Simulation summary

baddeleyite-type hafnium dioxide, N-N pair (N_O–N_O), on O bonded to 3 Hf at 2.08 Å on average and O bonded to 3 Hf at 2.08 Å on average, magnetization 1 μB per cell at charge +1 and 0 μB per cell at charge 0 / HSE06 hybrid DFT (remark: it has rearranged away from the named sites; one charge is never the lowest (negative U); the host also self-traps holes; such energies were too low in their lab check) / vertical emission energy if radiative (hole capture at charge 0): 1.41 eV / vertical photoionization energy (hole release from charge +1): 4.16 eV